{"compound": "tetragonal SmBi2O4Br", "space_group": "P4/mmm, #123", "method": "PBEsol", "formation energy from the elements [eV atom⁻¹]": -1.93}
{"compound": "orthorhombic HgMg3Se4", "space_group": "Amm2, #38", "method": "r2SCAN", "formation energy from the elements [eV atom⁻¹]": -1.16}
{"compound": "tetragonal CrWPt10", "space_group": "I4/mmm, #139", "method": "r²SCAN+rVV10", "remark": "doubtful: it includes the strain energy of another functional's geometry", "formation energy from the elements [eV atom⁻¹]": -0.15}
{"compound": "tetragonal NaAuC2", "space_group": "P4/mmm, #123", "method": "TM", "formation energy from the elements [eV atom⁻¹]": 0.32}
{"compound": "Y3Ag2Ga", "space_group": "P4/mmm", "method": "PBEsol", "formation energy from the elements [eV atom⁻¹]": -0.45}
{"compound": "tetragonal Ti3Si3Mo2Ru4", "space_group": "I4/mmm, #139", "method": "HSE06", "formation energy from the elements [eV atom⁻¹]": -0.81}
{"compound": "orthorhombic Sr2Al3", "space_group": "Fdd2, #43", "method": "PBEsol", "formation energy from the elements [eV atom⁻¹]": -0.20}
{"compound": "GeSc2Te4", "space_group": "R-3m", "method": "rVV10", "formation energy from the elements [eV atom⁻¹]": -0.83}
{"compound": "Ru2Mo3N5", "space_group": "P-6m2", "method": "HSE06", "remark": "doubtful: it includes the strain energy of another functional's geometry", "formation energy from the elements [eV atom⁻¹]": 0.18}
{"compound": "In4C2SSe", "space_group": "I-4", "method": "HSE06", "formation energy from the elements [eV atom⁻¹]": 0.11}
{"compound": "LaRuSi3", "space_group": "I4mm", "method": "vdW-DF2", "formation energy from the elements [eV atom⁻¹]": -0.46}
{"compound": "monoclinic Ba2Ag3In", "space_group": "Cm, #8", "method": "BLYP", "remark": "doubtful: it includes the strain energy of another functional's geometry", "formation energy from the elements [eV atom⁻¹]": -0.39}
{"compound": "monoclinic GaAlS2Se", "space_group": "Cm, #8", "method": "PBEsol", "formation energy from the elements [eV atom⁻¹]": -0.80}
{"compound": "rhombohedral Zn5S3SeTe", "space_group": "R3m, #160", "method": "r²SCAN+D3(BJ)-ATM", "formation energy from the elements [eV atom⁻¹]": -0.84}
{"compound": "monoclinic Al2Se2S", "space_group": "Cm, #8", "method": "r²SCAN+rVV10", "formation energy from the elements [eV atom⁻¹]": -1.08}
{"compound": "MgRuZn", "space_group": "Imma", "method": "optB86b-vdW", "formation energy from the elements [eV atom⁻¹]": -0.08}
{"compound": "trigonal Cd4HgZnTe6", "space_group": "P3m1, #156", "method": "PBEsol", "formation energy from the elements [eV atom⁻¹]": -0.33}
{"compound": "Hg3Zn2Te5", "space_group": "I-4m2", "method": "LDA", "formation energy from the elements [eV atom⁻¹]": -0.24}
{"compound": "HfSnS4", "space_group": "I-4", "method": "mBEEF", "formation energy from the elements [eV atom⁻¹]": -0.91}
{"compound": "rhombohedral Ti2CO", "space_group": "R3m, #160", "method": "HSE06", "formation energy from the elements [eV atom⁻¹]": -1.85}
{"compound": "monoclinic Na2AcYS4", "space_group": "P2/m, #10", "method": "r²SCAN+D3(BJ)", "formation energy from the elements [eV atom⁻¹]": -2.19}
{"compound": "cubic Ag3Ga", "space_group": "Pm-3m, #221", "method": "PBEsol", "formation energy from the elements [eV atom⁻¹]": -0.02}
{"compound": "CaMgBiCl", "space_group": "R-3m", "method": "PET-MAD-S 1.6+D3(BJ) (machine-learned potential)", "formation energy from the elements [eV atom⁻¹]": -1.47}
{"compound": "tetragonal Mo5W3", "space_group": "P4/mmm, #123", "method": "HSE06", "formation energy from the elements [eV atom⁻¹]": 0.00}